| Crystal | Symmetry | Case | Method | Remark | Result |
|---|---|---|---|---|---|
| wurtzite gallium nitride | - | complex formed by Be at the Ga position and B at the Ga position, net spin 1 μB at charge 0 and 0 μB at charge -1 | HISS | the pair isn't bound at some charges; from an extrapolated curve; such values missed their lab check | reorganisation energy λ for q = 0, starting at the q = -1 equilibrium geometry 1.48 eV; Huang–Rhys factor on the q = 0 potential energy surface, starting from the q = -1 structure 33 |
| c-silicon | - | complex formed by a substitutional S dopant and a substitutional Pt dopant, net spin 1 μB at charge -1 and 0 μB at charge -2, in a metastable form at charge -1 | DD-r2SCAN | it has rearranged away from the named sites; one charge is never the lowest (negative U); from an extrapolated curve; such values missed their lab check | reorganisation energy λ for q = -1, starting at the q = -2 equilibrium geometry 0.10 eV; Huang–Rhys factor on the q = -1 potential energy surface, starting from the q = -2 structure 11 |
| anatase (titanium dioxide) | - | N at the O position, net spin 0 μB at charge +7 and 1 μB at charge +6 | DD-r2SCAN | it has rearranged away from the named sites; the same atoms are lower as another defect; one charge is never the lowest (negative U); an unsure charge correction; such values missed their lab check | reorganisation energy λ for q = +7, starting at the q = +6 equilibrium geometry 1.92 eV; reorganisation energy λ for q = +6, starting at the q = +7 equilibrium geometry 1.73 eV |
| α-alumina | No. 167 | interstitial Cu atom, net spin 2 μB at charge +3 and 1 μB at charge +2 | HISS | such values missed their lab check | reorganisation energy λ for q = +3, starting at the q = +2 equilibrium geometry 1.29 eV; Huang–Rhys factor on the q = +3 potential energy surface, starting from the q = +2 structure 17; energy of the effective phonon mode at charge +3, 1D configuration coordinate for the +3/+2 transition 67 meV; reorganisation energy λ for q = +2, starting at the q = +3 equilibrium geometry 1.39 eV; Huang–Rhys factor on the q = +2 potential energy surface, starting from the q = +3 structure 18; energy of the effective phonon mode at charge +2, 1D configuration coordinate for the +3/+2 transition 68 meV |
| 4H-SiC | P63mc | N on C's site next to O on C's site, on the hexagonal site of C and the quasi-cubic site of C, net spin 0 μB at charge +1 and 1 μB at charge 0, in a metastable form at charge +1 | r2SCAN meta-GGA | one charge is never the lowest (negative U); such values missed their lab check | reorganisation energy λ for q = +1, starting at the q = 0 equilibrium geometry 0.91 eV; Huang–Rhys factor on the q = +1 potential energy surface, starting from the q = 0 structure 20; energy of the effective phonon mode at charge +1, 1D configuration coordinate for the +1/0 transition 42 meV; energy of the effective phonon mode at charge 0, 1D configuration coordinate for the +1/0 transition 33 meV; luminescence band width at 0 K for capture of a hole by the defect with charge 0 0.35 eV |
| hafnium oxide (HfO₂) | No. 29 | C at the O position, on the O site with 4 Hf neighbours at a mean 2.18 Å, net spin 0 μB at charge +2 and 1 μB at charge +1, in a metastable form at charge +2 | DD-r2SCAN | a lower electronic state was found; such values missed their lab check | reorganisation energy λ for q = +2, starting at the q = +1 equilibrium geometry 1.42 eV; Huang–Rhys factor on the q = +2 potential energy surface, starting from the q = +1 structure 44; energy of the effective phonon mode at charge +2, 1D configuration coordinate for the +2/+1 transition 28 meV; reorganisation energy λ for q = +1, starting at the q = +2 equilibrium geometry 1.49 eV; Huang–Rhys factor on the q = +1 potential energy surface, starting from the q = +2 structure 44; energy of the effective phonon mode at charge +1, 1D configuration coordinate for the +2/+1 transition 30 meV |
| wurtzite aluminum nitride | - | complex formed by an interstitial H atom and Ca at the Al position, net spin 1 μB at charge -1 and 0 μB at charge -2 | DD-r2SCAN | one charge is never the lowest (negative U); the pair isn't bound at some charges; such values missed their lab check | reorganisation energy λ for q = -1, starting at the q = -2 equilibrium geometry 1.21 eV; Huang–Rhys factor on the q = -1 potential energy surface, starting from the q = -2 structure 19; energy of the effective phonon mode at charge -1, 1D configuration coordinate for the -1/-2 transition 57 meV; reorganisation energy λ for q = -2, starting at the q = -1 equilibrium geometry 1.48 eV; Huang–Rhys factor on the q = -2 potential energy surface, starting from the q = -1 structure 21; energy of the effective phonon mode at charge -2, 1D configuration coordinate for the -1/-2 transition 67 meV |
| wurtzite zinc oxide | No. 186 | As at the O position, net spin 1 μB at charge +2 and 2 μB at charge +1, in a metastable form at charge +2 | HSE06 hybrid DFT | one charge is never the lowest (negative U); a lower electronic state was found; such values missed their lab check | reorganisation energy λ for q = +2, starting at the q = +1 equilibrium geometry 0.53 eV; Huang–Rhys factor on the q = +2 potential energy surface, starting from the q = +1 structure 21; energy of the effective phonon mode at charge +2, 1D configuration coordinate for the +2/+1 transition 18 meV; reorganisation energy λ for q = +1, starting at the q = +2 equilibrium geometry 0.64 eV; Huang–Rhys factor on the q = +1 potential energy surface, starting from the q = +2 structure 23; energy of the effective phonon mode at charge +1, 1D configuration coordinate for the +2/+1 transition 22 meV |